{"compound": "gas-phase DEA reaction SiF2(OH) + e⁻ → SiF(OH) + F⁻", "method": "CCSD(T)//ωB97X-D3(BJ)", "remark": "not checked against measurements", "reaction threshold energy from thermochemistry at 0 K [eV]": 1.17}
{"compound": "the gas-phase dissociative electron attachment e⁻ + Hdmamp → CH2NMe2⁻ + (CH3)2COH", "system": "parent molecule: 1-dimethylamino-2-methyl-2-propanol", "method": "B2GP-PLYP-D3(BJ)//ωB97X-D3(BJ)", "remark": "not checked against measurements", "reaction threshold energy from thermochemistry at 0 K [eV]": 3.50}
{"compound": "gas-phase negative ion formation via e⁻ + LaFCl2 → LaCl2⁻ + F", "method": "CCSD(T)//ωB97X-D3(BJ)", "remark": "not checked against measurements", "reaction threshold energy from thermochemistry at 0 K [eV]": 5.35}
{"compound": "gas-phase dissociative ionization e⁻ + AlCpH2 → AlH2⁺ + Cp + 2 e⁻", "method": "CCSD(T)//ωB97X-D3(BJ)", "remark": "not checked against measurements", "reaction threshold energy from thermochemistry at 0 K [eV]": 10.51}